Simulation summary

Task: estimate the r2SCAN+rVV10 with HSE06 band edges result for the HfS2(0001) (P-3m1)/AgAlS2(110) (I-42d) interface.
Answer: barrier height for holes going from HfS2 to AgAlS2 0.0142 eV and barrier height for electrons going from AgAlS2 to HfS2 -1.33 eV